Simulation summary

La3Pt4Au2 (C2/m); r2SCAN; imaginary part of the interband dielectric function at 0.5 eV 53; imaginary part of the interband dielectric function at 0.75 eV 30; imaginary part of the interband dielectric function at 1 eV 21; imaginary part of the interband dielectric function at 1.25 eV 17; imaginary part of the interband dielectric function at 1.5 eV 15; imaginary part of the interband dielectric function at 2 eV 17
AgSbAsO6 (C2/c, no. 15); r2SCAN; E_form -1.10 eV/atom
Ba2AgIn (P4/mmm, no. 123); r2SCAN; first-neighbor distance r(Ba–Ag) 3.62 Å; first-neighbor distance r(Ba–In) 3.62 Å
SrScS2F (P4/mmm, no. 123); r2SCAN; modulus of elasticity in shear 46.2 GPa; Young's modulus (Y) 116 GPa; Poisson's coefficient ν 0.25; calculated density 3.46 g/cm3; hydrostatic bulk modulus 78.5 GPa; AU 0.66
Ca4Pd4Si3 (C2/c); r2SCAN; bulk modulus B 79 GPa
GdCl4 (C2/m); HSE06; calculated lowest direct bandgap 4.70 eV
NiFeN (P4/mmm); r2SCAN (remark: metallic, and in good metals electrons carry most of the heat); ratio of bulk to shear moduli (K/G) 2.15; longitudinal acoustic velocity 6.65 km s⁻¹; speed of sound (transverse waves) 3.56 km s⁻¹; Debye sound velocity vD 3.98 km s⁻¹; Debye characteristic temperature 555 K; κL,min 1.7 W/mK
K3Pm3ThSe8 (R-3m); r²SCAN+rVV10; electron DOS effective mass 0.66 m0; conduction band effective density of states Nc at 300 K 1.3e+19 cm⁻³; gap to the next-higher conduction band 0.12 eV; mh* 1.0 m0; density-of-states mass md* for holes 2.1 m0; effective density of states in the valence band at 300 K 7.4e+19 cm⁻³